First-principles data

SCAN+rVV10 run on TaRu3Ge2, (101) film, about 11 Å thick (on the ordered crystal's own axes), with Pt for the outermost Ru finished: electron work function = 5.2 eV
SCAN run on La2Y3Bi4Sb in Imm2 (remark: doubtful: it includes the strain energy of another functional's geometry) finished: ΔHf = -1.2 eV/atom
DFT (r2SCAN) run on CaCuBN in P4/nmm, V(Cu) (q = 0), 32-atom simulation cell, with respect to the elemental phases (remark: doubtful) finished: defect formation enthalpy ΔHf = 0.9 eV
DD-r²SCANH run on ilmenite-type CuVO3 in R-3, P substituting for V, 1 in 8 finished: calculated widest band gap in the vicinity of the Fermi level = 0.881 eV, calculated ε(lowest unoccupied) − ε(highest occupied) = 0.881 eV
DFT (r2SCAN) run on Pt6PdAl in P4/mmm, Ni substituting for Pd, 1 in 4 finished: DOS near EF (about ±0.4 eV) = 0.939 states/eV per atom
DFT (PBEsol) run on In2MnNiO6 in P21/c finished: volume = 10 A^3/atom
DFT (PBEsol) run on CaLa2InO in P2/m, Fe(In), 1/6 substitution finished: DOS near EF (about ±0.4 eV) = 0.692 states/eV per atom, degree of spin polarisation around EF = -9.50 %, total spin moment ms of the cell = 1.544 Bohr magnetons, maximum site-projected spin moment = 2.624 Bohr magnetons
DFT (PBEsol) run on Heusler TiPd2Al(1 1 0) in Fm-3m, film 6.6 angstroms in thickness finished: electron work function = 4.3 eV
DFT (PBEsol) run on TiNb, slab model of the (110) surface, about 14 Å thick, with iron in place of the outermost niobium finished: DOS near EF (about ±0.2 eV) = 1.665 states/eV per atom, degree of spin polarisation around EF = -7.51 %, maximum site-projected spin moment = 1.254 Bohr magnetons
optPBE-vdW run on ordered Sr2InAu3Sn0.5Ge3.5 in I-42m finished: ΔHf = -0.5 eV/atom
DFT (r2SCAN) run on rhombohedral Bi, Al on a lattice site, 1 of 32 replaced (remark: doubtful) finished: substitution energy = 0.9 eV
DFT (PBEsol) run on scrutinyite (PbO2), Cr(Pb), 1/8 substitution finished: substitution energy = -2.9 eV
DFT (LDA) run on MgHf2In3 in P4/mmm, Hg(In) (next to 4 Hf, 4 In and 4 Mg), doped with 16.7% mercury finished: DOS near EF (about ±0.4 eV) = 0.502 states/eV per atom
DFT (PBEsol) run on Rh4PdAl5(1 1 0) in P4/mmm, film 8.3 angstroms in thickness finished: γ_surf = 2.0 J m-2
hybrid DFT (HSE06) run on ordered InGaS0.5Te2.5 in Cm finished: calculated minimum vertical band gap = 0.756 eV
DFT (r2SCAN) run on MgTi3O6, slab model of the (11-20) surface, ~8 Å thick, indexed on the ordered crystal's axes finished: ionization potential = 4.1 eV